At the DFT-r2SCAN level, a Cu interstitial defect in cubic ordered ZnSe₀.₂₅S₀.₇₅ (#215) (an ordered alloy) shows a Bader charge of the Cu atom in charge state +1 of 0.46 e and a Bader charge of the Cu atom in charge state -1 of 0.41 e.
At the r2SCAN+rVV10 level, a top Cu atom (originally bonded to 3 Br) carrying 2 py (py = pyridine) on (110) CuBr (1.78 nm² cell) (remark: the whole slab distorted, so it may not be the real surface) shows a Bader partial charge on the copper atom of 0.59 e, a combined Bader charge of the ligands of 0.16 e, an outward displacement of the Cu atom of 2.01 Å, a length of the shortest bond between Cu and a surface atom of 2.80 Å and a number of remaining Cu–surface bonds of 1.
According to r2SCAN+rVV10, a top Cu atom (originally bonded to 3 O) carrying 2 Cl and 1 PMe3 (the surface has 2 H on its O atoms) on bare CuO(111) (1.39 nm² cell) (remark: a state may be metastable; r2SCAN+rVV10 distorts this crystal's cell) has a Bader partial charge on the copper atom of 0.70 e, a combined Bader charge of the ligands of -0.82 e, an outward displacement of the Cu atom of 1.69 Å, a length of the shortest bond between Cu and a surface atom of 2.00 Å and a number of remaining Cu–surface bonds of 1.